Calculated properties

orthorhombic AlIn2N3 (#36), point defect N_i by r2SCAN with HSE06 band edges -> emission width at 300 K (electron capture at charge +2) 0.64 eV
pseudowollastonite-type BaGeO3 (C2/c), O vacancy, site 8f at 0.22 0.41 0.39 by r2SCAN with HSE06 band edges (remark: further charges may be stable) -> emission width at 300 K (electron capture at charge +1) 0.71 eV
monoclinic AgIrS2O8 (#12), point defect V_Ir by r2SCAN with HSE06 band edges (remark: further charges may be stable) -> emission width at 300 K (electron capture at charge -2) 0.58 eV
triclinic Sr3Ge2B6O16 (#2), point defect Al_Ge by r2SCAN with HSE06 band edges (remark: further charges may be stable) -> emission width at 300 K (electron capture at charge 0) 0.87 eV
triclinic SnHf3Sr4O12 (#2), point defect V_Hf, site 1b, x/a = 0, y/b = 0, z/c = 0.5 by r2SCAN with HSE06 band edges -> emission width at 300 K (electron capture at charge -3) 0.65 eV
tetragonal ZnLa2BaO5 (#140), point defect Zr_La by r2SCAN with HSE06 band edges (remark: further charges may be stable) -> emission width at 300 K (hole capture at charge 0) 0.59 eV
Zn2GeSiN4 (I-4), Ni on Zn's site, site 2c at 0 0.5 0.25 by r2SCAN with HSE06 band edges -> emission width at 300 K (electron capture at charge +1) 0.44 eV
monoclinic ordered TiRhSb0.5As0.5 (#6), point defect V_As, site 1b, x/a = 0.62, y/b = 0.5, z/c = 0.37 by r2SCAN with HSE06 band edges (remark: further charges may be stable) -> emission width at 300 K (electron capture at charge 0) 0.20 eV